DFT results

zinc(II) fluoride (P-3m1, #164) / r2SCAN+U+rVV10 / E$_{form}$ -2.50 eV atom⁻¹; vs experiment: ZnF2 (P42/mnm): formation enthalpy -764.4 kJ/mol (298 K, fluorine bomb calorimetry)
potassium aluminum double tungstate (P-3m1, #164) / DFT (PBE) / net magnetization 0.00 Bohr magnetons per atom
As$_2$Be$_2$LiNa (P4/nmm, #129), gap: HSE06, wavelength: 589, thickness: 500 / r2SCAN+rVV10 / calculated E$_P$ at the smallest direct gap 0.10 eV
caesium pentazolate (I4cm, #108) / hybrid DFT (HSE06) / calculated band gap 7.34 eV
Hf$_2$Ni$_2$Sn (P-3m1, #164) / DFT (r2SCAN) / V/N 18.2 Å³/atom
AlClSe (Pnnm, #58) / r2SCAN+rVV10 / E$_{form}$ -1.38 eV atom⁻¹
KN$_2$Sb (R-3m, #166) / DFT (r2SCAN) / E$_{form}$ 0.10 eV atom⁻¹
MnO$_6$U$_2$ (P4$_2$/mnm, #136) / r2SCAN+U / V/N 14.2 Å³/atom
dilithium chromate (Fd-3m, #227) / r2SCAN, with polar phonons by Feynman's polaron / electron large-polaron effective mass 6.393 mₑ / effective mass of the large hole polaron 4.204 mₑ
Al$_2$NbTiZr$_2$ (P-6m2, #187) / DFT (r2SCAN) / net magnetization 0.00 Bohr magnetons per atom
BaOTeZn (P6$_3$mc, #186) / r2SCAN with spin-orbit coupling / E$_g$ (r2SCAN+SOC) 2.40 eV
BBe$_2$F$_2$HO$_3$ (R32, #155) / hybrid DFT (HSE06) / calculated band gap 7.98 eV